Simulation summary

Q: What does r2SCAN meta-GGA give for a (001)-oriented orthorhombic Sc2InN surface (Cmcm) (6.7-Å-thick slab)?
A: The surface energy is 1.08 J/m2.